Simulation summary

| Formula | System | Method | Remark | Result |
|---|---|---|---|---|
| an As vacancy near the interface of Al2O3 on cation-terminated In0.5Ga0.5As(001) | 1.9 Å into the In0.5Ga0.5As from interface 2, the lower cation-terminated (001) face of In0.5Ga0.5As against Al2O3, at a site bonded to 2 Ga + 2 In | DFT-HSE06 | one site in one model; one charge is only metastable; the defect moves or rebonds away from this site; includes a wider rearrangement of the stack; this method missed its lab check; includes rebonding | mass-weighted displacement ΔQ between the charge states (-1/-3) 36.4 amu^½ Å |
| ScF2⁻ + F dissociation channel of electron attachment to an isolated ScF3 molecule | - | B2GP-PLYP-D3(BJ)//ωB97X-D3(BJ) | not checked against measurements | thermochemical threshold energy at 0 K 5.66 eV |
| clean TiN(100) | reaction APTES → Si(OEt)2(C3H8N)* + OEt* (APTES = (3-aminopropyl)triethoxysilane), 1.16 nm² supercell, gas pressure 10 Pa | transition-state theory on r²SCAN+rVV10 | this method missed its lab check on sticking probabilities; crowded by its periodic images | Arrhenius activation energy of the reaction from the adsorbed state (250 °C) 0.86 eV; log10 of the prefactor of the reaction from the adsorbed state in s⁻¹ (250 °C) 14.6; log10 of the rate constant of the reaction from the adsorbed state in s⁻¹ (250 °C) 6.3; log10 of the forward rate per site in s⁻¹, ignoring the reverse reaction (250 °C) 4.2 |
| yttrium aluminum garnet (Y3Al5O12) | W_{Y} | DFT-HSE06 | the carriers may be the host's own; a charge may not be stable | lowest stable charge -1 e |